DFT results

Calculations on Mn2Fe4CoNi4Pd (space group Pmm2) with PET-OMat-S (machine-learned potential) yield a ΔH_f of 0.0 eV/atom.